First-principles data

m-ZrO2, lanthanum on the zirconium site, charge +1, spin 1, about C1 symmetry, nucleus: Zr with 7 O at 2.01 to 2.35 Å, 2.13 Å from the atom with the most spin / r2SCAN on HSE06 geometries (remark: a lower, rearranged state exists; the isotropic part lacks core polarization; in a test radical the isotropic part was over 25% off the all-electron value) / ⁹¹Zr anisotropic hyperfine coupling constant b (A∥ = a + 2b): -0.67 MHz
ordered Hf0.5Zr0.5O2 [Pc, no. 7], iron on the hafnium site, polar orthorhombic phase, Hf and Zr in alternate (001) planes, charge -1, spin 5/2, about C1 symmetry, nucleus: Zr with 7 O at 2.02 to 2.29 Å, 3.59 Å from the atom with the most spin / PBEsol on HSE06 geometries (remark: hardly checked against measurements for such a metal; the isotropic part lacks core polarization) / ⁹¹Zr anisotropic hyperfine coupling constant b (A∥ = a + 2b): -0.39 MHz